First-principles data

Within r²SCAN, a neutral Cu vacancy (V(Cu)) in CuIn3P2Te2 (P-4m2) (Cu-rich chemical potentials) is found to have a formation energy of 0.28 eV.

A neutral N vacancy (V(N)) in Sc3CdN (Pm-3m) (N-rich chemical potentials) was studied in r²SCAN, where its formation energy equals 4.97 eV.

Within r²SCAN, a neutral Ga vacancy (V(Ga)) in Sc2GaGe (Amm2) (Ga-rich chemical potentials) is found to have a formation energy of 2.21 eV.

A neutral Ir vacancy (V(Ir)) in Fe5Ir3 (Cmmm) (Ir-rich chemical potentials) was studied in r²SCAN, where its formation energy equals 1.75 eV.

Within r²SCAN, a neutral La vacancy (V(La)) in La3Rh4Si4 (Immm) (La-rich chemical potentials) is found to have a formation energy of 4.22 eV.

A neutral O vacancy (V(O)) in Ga2Al4O9 (P-3c1) (O-rich chemical potentials) was studied in HSE, where its formation energy equals 5.89 eV.

A neutral Co vacancy (V(Co)) in FeCo4 (I4/m) (Co-rich chemical potentials) was studied in r²SCAN, where its formation energy equals 1.79 eV.

Within r²SCAN, a neutral Se vacancy (V(Se)) in CuAlSnSe4 (I-4) (Se-rich chemical potentials) is found to have a formation energy of 2.09 eV.

Within r²SCAN, a neutral O vacancy (V(O)) in orthorhombic LaMnO3 (O-rich chemical potentials) is found to have a formation energy of 4.72 eV.

A neutral C vacancy (V(C)) in Ti2Nb2GaC3 (P63/mmc) (C-rich chemical potentials) was studied in r²SCAN, where its formation energy equals 0.24 eV.

Within r²SCAN, a neutral Zn vacancy (V(Zn)) in Pd2Zn5 (C2/c) (Zn-rich chemical potentials) is found to have a formation energy of 0.90 eV.

Within r2SCAN+U, a neutral Mn vacancy (V(Mn)) in Mn4Ta2O9 (P-3c1) (Mn-rich chemical potentials) is found to have a formation energy of 3.34 eV.

A neutral N vacancy (V(N)) in ZrTiInN (P63mc) (N-rich chemical potentials) was studied in r²SCAN, where its formation energy equals 4.68 eV.

Within r²SCAN, a neutral S vacancy (V(S)) in BaAl2GeS6 (P1) (S-rich chemical potentials) is found to have a formation energy of 1.93 eV.

A neutral Si vacancy (Vac(Si)) in V4AlSiC2 (P-6m2) (Si-rich chemical potentials) was studied in r²SCAN, where its formation energy equals 1.35 eV.

A neutral O vacancy in ZrMoO4 (P2/c) (O-rich) was studied in r²SCAN, where its formation energy equals 5.61 eV.